{"formula": "zinc blende GaAs", "case": "complex formed by a silicon-on-arsenic substitution and gallium on the arsenic site, spin-1/2 center with charge 0 and roughly C1 symmetry", "xc": "DD-PBE0 on HSE06 geometries", "remark": "sensitive to the k-mesh", "total arsenic spin population [electrons]": 0.46, "total gallium spin population [electrons]": 0.54, "total silicon spin population [electrons]": 0.01}